DFT results

With HSE06 ΔSCF on r2SCAN+rVV10 geometries, we obtain for a surface Al atom (bonded to 5 O, and to O of the adsorbate; 1.6 Å below the adsorbate-free surface's top heavy atom; one of 2 alike) beside reacted acetylacetone (enol) (split into C5H7O2 (on Al) and H (on O)) on α-Al2O3(1-102) after hydroxylation, with 4.1 OH/nm² in terminal and 4.1 OH/nm² in bridging positions (adsorbate coverage of 0.82 per nm²) (remark: its calibration, in a metal, may not carry over; other products may be lower) an Al 2p3/2 binding energy (referenced to the vacuum level of the adsorbate-free surface, calibrated to one measured line) of 79.45 eV.